{"formula": "BaPb2Cl6", "sg": "P-31m", "xc": "DFT-r2SCAN", "magnetization M [μB per atom]": 0.00}
{"formula": "CrWTe4", "sg": "P-6m2, hexagonal", "xc": "r2SCAN+rVV10", "magnetization M [μB per atom]": 0.00}
{"formula": "Sr2YOsO6", "sg": "P4/mnc, tetragonal", "xc": "DFT-r2SCAN", "magnetization M [μB per atom]": 0.00}
{"formula": "rock-salt ThC", "xc": "DFT-PBEsol", "magnetization M [μB per atom]": 0.00}
{"formula": "CaCu2V2O8", "sg": "P-1", "xc": "r2SCAN+U", "magnetization M [μB per atom]": 0.00}
{"formula": "Mn23B6", "sg": "Fm-3m", "xc": "DFT-r2SCAN", "remark": "the magnetic order is undecided", "magnetization M [μB per atom]": 0.23}
{"formula": "BiNiO4", "sg": "I4_1md, tetragonal", "xc": "DFT-HSE06", "magnetization M [μB per atom]": 0.17}
{"formula": "Sr2CuF6", "sg": "Cmce", "xc": "r2SCAN+U", "remark": "the magnetic order is undecided", "magnetization M [μB per atom]": 0.11}
{"formula": "YMoF6", "sg": "R-3, rhombohedral", "xc": "DFT-r2SCAN", "magnetization M [μB per atom]": 0.00}
{"formula": "Na10O3Cl4", "sg": "I4/mmm, tetragonal", "xc": "DFT-r2SCAN", "magnetization M [μB per atom]": 0.00}
{"formula": "Ba(ClO3)2·H2O", "sg": "C2/c, monoclinic", "xc": "DFT-r2SCAN", "magnetization M [μB per atom]": 0.00}
{"formula": "Tl2Sr2O5", "sg": "Cmc2_1, orthorhombic", "xc": "DFT-r2SCAN", "magnetization M [μB per atom]": 0.00}
{"formula": "LiCoAsO4", "sg": "Pnma, orthorhombic", "xc": "r2SCAN+U", "magnetization M [μB per atom]": 0.00}
{"formula": "V5Se8", "sg": "C2/m, monoclinic", "xc": "DFT-r2SCAN", "magnetization M [μB per atom]": 0.69}
{"formula": "LiScO2", "sg": "I4_1/amd, tetragonal", "xc": "DFT-r2SCAN", "magnetization M [μB per atom]": 0.00}
{"formula": "HfAsTe", "sg": "Immm, orthorhombic", "xc": "r2SCAN+rVV10", "magnetization M [μB per atom]": 0.00}